First-principles data

Task: estimate the r²SCAN+U result for BiFeO<sub>3</sub> (space group #99).
Answer: maximum local magnetic moment 3.73 μB, spontaneous magnetization 0.00 T and lowest energy among non-FM spin configurations, referenced to FM -139 meV per magnetic atom
Experiment gives BiFeO3 (R3c) an ordered moment of 3.8 μB (for Fe, approximate) and a saturation magnetisation of 0.03213 T (298 K, weak ferromagnetism of thin film, fields up to 10 kOe, VSM).

Task: estimate the r2SCAN result for a (101) slab of La<sub>2</sub>TiN<sub>3</sub> (space group #63).
Answer: vacuum work function 2.34 eV

Q: What does r2SCAN give for PdBe<sub>5</sub> (space group #216)?
A: The computed band gap is 0.00 eV.

Task: estimate the r²SCAN+rVV10 result for the (111) surface of Sr2AuSb (space group Fm-3m) (remark: may be polar).
Answer: surface energy γ 0.74 J/m²